First-principles data

At the r2SCAN+rVV10 with dielectric-dependent hybrid r2SCAN band edges level, zinc silicon arsenide (110) (I-42d) deposited on copper(I) chloride (110) (F-43m) (remark: this method missed its lab check) shows a valence offset (film less substrate) of 1.04 eV and a conduction offset (film less substrate) of -0.23 eV.

At the r2SCAN+rVV10 with HSE06 band edges level, Sm2O2Te(103) (I4/mmm) deposited on gallium arsenide (110) (F-43m) (remark: 4f levels left out) shows a valence offset (film less substrate) of -0.25 eV and a conduction offset (film less substrate) of 0.47 eV.

According to r2SCAN+rVV10 with HSE06 band edges, gallium arsenide (110) (F-43m) deposited on copper gallium diselenide (110) (I-42d) has a valence offset (film less substrate) of 0.35 eV and a conduction offset (film less substrate) of 0.29 eV.

According to r2SCAN+rVV10 with HSE06 band edges, Pnma CaZrO3(010) on I-4 ZnIn2Se4(100) has a valence offset (film less substrate) of -1.36 eV and a conduction offset (film less substrate) of 2.46 eV.